[PBE] trigonal Ge3C (space group P3m1) (remark: doubtful): density of electronic states g(E) within roughly 0.2 eV on either side of the Fermi level = 0.174 states/eV per atom, Fermi-surface average of v_F = 4.592 10⁵ m/s
[r2SCAN] Ru5Pt3 (space group P-6m2), +1.6% biaxial strain in the (0001) plane: density of electronic states g(E) within roughly 0.2 eV on either side of the Fermi level = 1.125 states/eV per atom, strain energy = 11.95 meV/atom, average of the two in-plane principal stresses (tension taken as positive) = 8.081 GPa
[PBE] GeHf2C2Sn (space group P3m1): density of electronic states g(E) within roughly 0.2 eV on either side of the Fermi level = 0.312 states/eV per atom
[PBE] Si9C (space group Cm): density of electronic states g(E) within roughly 0.2 eV on either side of the Fermi level = 0.035 states/eV per atom
[PBE] rock-salt TiN, at 3 GPa: density of electronic states g(E) within roughly 0.2 eV on either side of the Fermi level = 0.418 states/eV per atom, Fermi-surface average of v_F = 7.111 10⁵ m/s
[PBEsol] hexagonal LiIr intermetallic (space group P-6m2), +2.25% [0001]/[11-20] shear strain: density of electronic states g(E) within roughly 0.2 eV on either side of the Fermi level = 0.635 states/eV per atom, strain energy = 0.571 meV/atom, shearing stress (τ) = 0.612 GPa
[PBEsol] zirconium molybdenum selenide (ZrMoSe4), two-dimensional (2D) nanosheet: density of electronic states g(E) within roughly 0.2 eV on either side of the Fermi level = 0.568 states/eV per atom
[PBEsol] tetragonal TaNbCo6 intermetallic (space group P4/mmm): density of electronic states g(E) within roughly 0.2 eV on either side of the Fermi level = 0.985 states/eV per atom
[PBE] cubic MoRu2 intermetallic (space group Fd-3m): density of electronic states g(E) within roughly 0.2 eV on either side of the Fermi level = 1.417 states/eV per atom
[r2SCAN] L12 In3Sc: density of electronic states g(E) within roughly 0.2 eV on either side of the Fermi level = 0.486 states/eV per atom
[PBE] tetragonal palladium silicide (Pd2Si) (space group I4/mmm): density of electronic states g(E) within roughly 0.2 eV on either side of the Fermi level = 0.425 states/eV per atom, Fermi-surface average of v_F = 7.076 10⁵ m/s, G_H = 40.64 GPa, Hill Young's modulus E_H = 112.4 GPa, single-crystal elastic constant C11 = 204.7 GPa, single-crystal elastic constant C12 = 143.4 GPa
[LDA] orthorhombic iridium nickel silicide (IrNiSi) (space group Amm2): density of electronic states g(E) within roughly 0.2 eV on either side of the Fermi level = 0.699 states/eV per atom